Computed values

1. Pt4Sb [I4/m]: LAK volume 17.3 Å³ per atom
2. ordered Ga0.4Al0.6P0.4As0.6 [R3m]: DFT-r2SCAN mean electron effective mass 0.35 electron masses
3. NaBaAgSnTe4 [I-4]: DFT-r2SCAN (remark: doubtful) static dielectric constant 13.3
4. ordered Ta0.75Nb0.25CoGe [P-43m]: OFR2 mean electron effective mass 1.58 electron masses